Calculated properties

r²SCAN+rVV10 gives BaTiO3 in the perovskite structure with 1 La and 1 Ga substituting for Ba and Ti, respectively, per 8 f.u. (unstressed R3m structure, one quasi-random configuration, a ≤ b ≤ c in pseudocubic notation) (remark: this method missed its lab check; the cell is polar, so this may be a frozen ferroelectric's response) a soft-mode frequency ωs in the a direction of 84 cm^-1, a frequency of the soft mode polarized along b of 84 cm^-1, a soft-mode frequency ωs in the c direction of 84 cm^-1, a soft-mode share of the a-axis lattice permittivity of 0.12, a proportion of the ionic dielectric response along b arising from the soft phonon of 0.12 and a fractional soft-mode contribution to ε_ion along c of 0.12.

PBEsol predicts that perovskite SrTiO3 with 1 Ca for Sr and 1 Zr for Ti in 8 formula units (one quasi-random cell, stress-free, space group P1, pseudocubic axes a ≤ b ≤ c) (remark: the same calculation in r2SCAN+rVV10 missed its lab check; the perovskite cell's tilts and polarity may come from its cation order; the cell is polar, so this may be a frozen ferroelectric's response; omits the quantum motion that keeps real SrTiO3 non-polar) has a soft-mode frequency ωs in the a direction of 129 cm^-1, a frequency of the soft mode polarized along b of 81 cm^-1, a soft-mode frequency ωs in the c direction of 74 cm^-1, a soft-mode share of the a-axis lattice permittivity of 0.11, a proportion of the ionic dielectric response along b arising from the soft phonon of 0.13 and a fractional soft-mode contribution to ε_ion along c of 0.11.